Calculated properties

W$_2$Ru (space group No. 123), in the unit cell of Ta$_2$Ru / DFT (PBEsol) / c-axis resistivity–mean free path product: 12.89 10⁻¹⁶ Ω m²
MgNb$_2$Rh$_3$ (space group No. 123) / DFT (PBEsol) / c-axis resistivity–mean free path product: 10.88 10⁻¹⁶ Ω m²
BaAl$_2$Sn$_3$ (space group No. 191) / DFT (PBEsol) (remark: doubtful: it relaxed to a cell whose proportions differ from the given one's by over 8%) / c-axis resistivity–mean free path product: 8.478 10⁻¹⁶ Ω m²
MgYIr$_2$Ga$_2$ (space group No. 164) / DFT (r2SCAN) / c-axis resistivity–mean free path product: 68.99 10⁻¹⁶ Ω m²
SrZn$_2$GeP (space group No. 107) / DFT (r2SCAN) / c-axis resistivity–mean free path product: 245.0 10⁻¹⁶ Ω m²
Si$_2$CGe (space group No. 115), 2.5 GPa / DFT (r2SCAN) / c-axis resistivity–mean free path product: 77.87 10⁻¹⁶ Ω m²
Ti$_3$WRu$_2$ (space group No. 123) / DFT (r2SCAN) / c-axis resistivity–mean free path product: 14.38 10⁻¹⁶ Ω m²
YTiPt (space group No. 129) / DFT (r2SCAN) / c-axis resistivity–mean free path product: 15.00 10⁻¹⁶ Ω m²